Ba₂CuTaO₆ in Fm3̄m, no. 225 was studied in r²SCAN+U, where its theoretical EP at the smallest direct gap equals 0.00 eV, its theoretical offset of the absorption edge above Eg equals 0.14 eV, its birefringence Δn at 589 nm equals 0.037 and its index of refraction at 589 nm equals 1.38.